## AlCpCl2 adsorbed on Al-terminated NiAl(100)
r2SCAN+rVV10//rev-vdW-DF2 results
remark: the same calculation in rev-vdW-DF2 missed its lab check on binding energies; an adsorbate's ring lies on the surface, and has nearly left its metal; some starts fell apart, so it may be short-lived
ΔG of adsorption at 200 °C and a pressure of 10 Pa, harmonic adsorbate model: -1.81 eV
ΔG of adsorption at 300 °C and a pressure of 10 Pa, harmonic adsorbate model: -1.50 eV
ΔG of adsorption at 400 °C and a pressure of 10 Pa, harmonic adsorbate model: -1.19 eV